First-principles data

Q: What does PBE give for a neutral sulfur antisite on the platinum site (site 3 of 3) in SnPt3S4Se4 [P2/m, no. 10] (pure-element reservoirs, 24-atom supercell) (remark: doubtful: it includes the strain energy of another functional's geometry)?
A: The formation energy E_f is 2.80 eV.

Task: estimate the r2SCAN result for a neutral Cu interstitial in GaAlN2 [P3m1] (under +2% of biaxial strain in the (0001) plane, 32-atom cell, from the pure elements).
Answer: formation energy E_f 6.15 eV

Q: What does PBEsol give for the neutral copper interstitial in ordered Si0.5Ge0.5 [P3m1, no. 156] (32-atom host supercell, Ge-rich regime)?
A: The formation energy E_f is 1.48 eV.

Q: What does RPBE give for a neutral molybdenum vacancy (site 1 of 2) in molybdenum mononitride (MoN) [P63/mmc, no. 194] (32-atom host supercell, N-rich regime) (remark: doubtful: it includes the strain energy of another functional's geometry)?
A: The formation energy E_f is -0.51 eV.

Task: estimate the WC result for a neutral germanium vacancy (site 2 of 3) in ordered Ge1.5Si1.5N4 [Pm, no. 6] (pure-element reservoirs, 42-atom supercell) (remark: doubtful: it includes the strain energy of another functional's geometry).
Answer: formation energy E_f 8.59 eV

Task: estimate the r2SCAN+rVV10 result for a neutral molybdenum antisite on the tellurium site in α-molybdenum ditelluride (-2% biaxial (0001) strain, 24-atom supercell, Te-rich conditions) (remark: doubtful: it includes the strain energy of another functional's geometry).
Answer: formation energy E_f 5.16 eV

Q: What does LDA give for a neutral nitrogen vacancy (site 3 of 6) in scandium gallium aluminum nitride (ScGa2Al3N6) [Cm, no. 8] (pure-element reservoirs, 36-atom supercell) (remark: doubtful: it includes the strain energy of another functional's geometry)?
A: The formation energy E_f is 5.52 eV.

Q: What does PBEsol give for the neutral lithium interstitial in ordered Sc0.75In0.25N [R-3m, no. 166] (pure-element reservoirs, 32-atom supercell)?
A: The formation energy E_f is 2.33 eV.

Q: What does PET-OMat-S (machine-learned potential) give for a neutral bismuth vacancy in Co-Bi compound CoBi [P63/mmc, no. 194] (32-atom host supercell, Co-rich regime)?
A: The formation energy E_f is 3.02 eV.

Q: What does PBEsol give for a neutral oxygen vacancy (site 2 of 3) in lead tin oxide (PbSn3O8) [Cmmm, no. 65] (pure-element reservoirs, 24-atom supercell)?
A: The formation energy E_f is 2.54 eV.

Q: What does PET-OMat-S (machine-learned potential) give for a neutral cadmium vacancy (next to 3 S and 1 Se) in ordered CdS0.5Se0.5 [P3m1, no. 156] (pure-element reservoirs, 36-atom supercell)?
A: The formation energy E_f is 3.29 eV.

Q: What does PBE give for a neutral germanium antisite on the tin site (site 1 of 2) in ordered Sn0.25Ge0.375Si0.375 [Pm, no. 6] (pure-element reservoirs, 32-atom supercell)?
A: The formation energy E_f is -0.29 eV.